First-principles data

compound, space group, method, result
Ag(XeF2)2(PF6), I4/mcm, r2SCAN+rVV10, effective mass of holes in the a–b plane 1.0 m0; m_h* along c 0.54 m0
V3O5F, P2/m, r2SCAN+U, effective hole mass parallel to b 3.1 m0; m_h* at 17° from [101] 3.4 m0; m_h at 33° to [100] 12 m0
tetragonal KCdClF₂, P4/mmm, r2SCAN, effective mass of holes in the a–b plane 0.86 m0; m_h* along c 1.7 m0
monoclinic UOI₃, C2/m, r2SCAN+rVV10, effective hole mass parallel to b 0.54 m0; m_h at 14° to [100] 3.8 m0; hole effective mass at 14 degrees from the direction perpendicular to the ab plane 13 m0
orthorhombic Li₂AgBrCl₂, Cmc2₁, r2SCAN, m_h* along c 0.82 m0
orthorhombic Na₅TaS₄Cl₂, Amm2, r2SCAN+rVV10, effective hole mass parallel to b 0.56 m0; m_h* along c 3.5 m0; hole effective mass along a 35 m0
monoclinic ordered Cs₁.₅Li₀.₅PuS₃, C2/m, r2SCAN+rVV10, effective hole mass parallel to b 4.2 m0; m_h at 13° to [100] 8.1 m0; hole effective mass at 13 degrees from the direction perpendicular to the ab plane 12 m0
diindium pentatelluride(I), -, r2SCAN+rVV10, hole eff. mass (28° from bc-plane normal) 0.23 m0; hole effective mass m_h* at 28° from [001] 0.65 m0; effective hole mass parallel to b 3.1 m0
C6H2N3O7Tl, P21/c, r2SCAN+rVV10, hole effective mass along a 2.8 m0; effective hole mass parallel to b 20 m0; hole effective mass perpendicular to the ab plane 37 m0
C26H48Cl2P2Pd, P1, r2SCAN+rVV10, hole effective mass along a 5.5 m0
YBi(PO4)2, I-4m2, r2SCAN, effective mass of holes in the a–b plane 0.66 m0; m_h* along c 11 m0
Sr4Zr4O11, P1, r2SCAN, m_h* at 4° from [1−10] 0.39 m0; m_h* at 5° from [110] 3.8 m0; hole effective mass m_h* at 3° from [001] 7.5 m0
triclinic C₈H₁₀Cd₂N₄O₁₀S, P-1, r2SCAN+rVV10, hole effective mass at 4° from the b axis 7.2 m0
orthorhombic CaSnS₃, Pnma, r2SCAN, effective hole mass parallel to b 0.55 m0; hole effective mass along a 0.61 m0; m_h* along c 22 m0
Na3Ba2SrAs2P, Amm2, r2SCAN+rVV10, hole effective mass along a 0.18 m0; m_h* along c 1.0 m0; effective hole mass parallel to b 1.5 m0
Sr2SnAsP, P21/m, r2SCAN+rVV10, hole effective mass m_h* at 9° from [001] 0.56 m0; effective hole mass parallel to b 1.4 m0; hole eff. mass (9° from bc-plane normal) 2.4 m0
rhombohedral Y₂ScAlS₆, R3, r2SCAN, effective mass of holes in the a–b plane 1.7 m0; m_h* along c 0.41 m0
monoclinic Cu₂Mn₃O₈, C2/m, r2SCAN+U, effective hole mass parallel to b 6.0 m0; m_h* normal to the bc plane 7.0 m0; m_h* along c 34 m0
rhombohedral ScCrS₃, R-3, r2SCAN, effective mass of holes in the a–b plane 1.4 m0; m_h* along c 1.3 m0
monoclinic Tl₃Sc₂UTe₆, C2/m, r2SCAN+rVV10, hole effective mass along a 4.2 m0; effective hole mass parallel to b 6.1 m0; hole effective mass perpendicular to the ab plane 33 m0
monoclinic KCuScF₆, C2, r2SCAN, m_h* at 15° from [10−1] 47 m0
orthorhombic K₂RuBr₂Cl₄, Fmmm, r2SCAN+rVV10, effective hole mass parallel to b 1.5 m0; m_h* along c 1.7 m0
SrLaGaO4, I4mm, r2SCAN, effective mass of holes in the a–b plane 3.2 m0; m_h* along c 1.8 m0
tetragonal ordered Cs₂Te₀.₅Se₀.₅, P4/mmm, r2SCAN+rVV10, effective mass of holes in the a–b plane 2.3 m0; m_h* along c 3.9 m0